First-principles data

GGA-PBEsol gives Mg3Rh2Cu [Cmmm] a Debye temperature from elastic wave velocities of 406.0 K.
HISS+SOC gives monoclinic PbCaK2O4 [P2/m] a Debye temperature from elastic wave velocities of 404.3 K.